Q: What does SevenNet-0+D3(BJ) (machine-learned potential) give for a 2D form of CdPbO<sub>2</sub> (ε<sub>biax</sub> = +1% in plane)?
A: The energy relative to the unstrained cell is 1.376 meV/atom and the mean in-plane stress, positive in tension is 0.495 N/m.

Task: estimate the DFT-PBEsol result for CdZn<sub>3</sub>S<sub>3</sub>Se in P3m1 ((0001) biaxial strain, ε = +4.5%).
Answer: energy relative to the unstrained cell 30.99 meV/atom and mean in-plane stress, positive in tension 5.028 GPa

Task: estimate the vdW-DF-cx result for C40 chromium disilicide (under uniaxial strain of +3% in the [0001] direction).
Answer: energy relative to the unstrained cell 11.64 meV/atom and uniaxial stress, positive in tension 10.35 GPa

Task: estimate the DFT-PBE result for a 2D form of GaSe (gallium(II) selenide) (uniaxial ε = -1% along the shortest lattice translation).
Answer: energy relative to the unstrained cell 0.762 meV/atom and uniaxial stress, positive in tension -0.686 N/m

Task: estimate the PET-OMat-S (machine-learned potential) result for NiIn<sub>2</sub>SnO<sub>6</sub> in P-6m2 ((0001) biaxial strain, ε = +1.2%).
Answer: energy relative to the unstrained cell 2.928 meV/atom and mean in-plane stress, positive in tension 2.913 GPa

Task: estimate the PET-OMAD-S (machine-learned potential) result for white tin (tin) (under uniaxial strain of -0.8% in the [110] direction).
Answer: energy relative to the unstrained cell 0.294 meV/atom and uniaxial stress, positive in tension -0.441 GPa

Q: What does AM05 give for Ba<sub>2</sub>AgSb in Fm-3m (sheared by +3.38% between the [110] and [001] axes)?
A: The energy relative to the unstrained cell is 2.288 meV/atom and the shear stress is 0.627 GPa.

Q: What does PET-OMAD-S (machine-learned potential) give for MgZn<sub>3</sub>O<sub>4</sub> in P3m1 ((0001) biaxial strain, ε = -1%)?
A: The energy relative to the unstrained cell is 1.637 meV/atom and the mean in-plane stress, positive in tension is -2.212 GPa.